PBEsol gives fcc Cu a bulk modulus of 166 GPa. Experimentally, Cu (Fm-3m) has a bulk modulus of 140 GPa (cold-drawn).
PBEsol gives Zr2N2O (space group I4/mmm) a bulk modulus of 157 GPa.